rev-vdW-DF2 run on SiF2 adsorbed on Si-terminated tetragonal MoSi2(112) finished: nearest-neighbor distance from adsorbate Si to surface Si = 2.29 angstrom, shortest interfacial Si–Mo bond, adsorbate Si to surface Mo = 2.50 angstrom, d(F–Si) in the adsorbate = 1.61 angstrom